[vdW-DF2] PCl3 adsorbed on the clean Si-Co-Si-terminated CoSi2(111) surface, undissociated, 0.91 molecules/nm² (remark: not checked against measurements; at best metastable, as a reacted form is lower in r2SCAN+rVV10): binding energy to the surface (negative if bound) = -0.63 eV